First-principles data

Calculations on the Cl-C pair (Cl_O–C_O) in monoclinic gallium(III) oxide (charge 0, spin 1/2, on the O site with 3 Ga at a mean 1.91 Å and the O site with 4 Ga at a mean 2.01 Å, about Cs symmetry, nucleus: Cl with 3 Ga at 2.21 to 2.49 Å, part of the defect, 2.92 Å from the atom with the most spin) with r2SCAN on HSE06 geometries (remark: this charge is never the stable one) yield a CQ(³⁵Cl) of -16.6 MHz and an atomic spin population (Voronoi partitioning) of 0.009 electrons.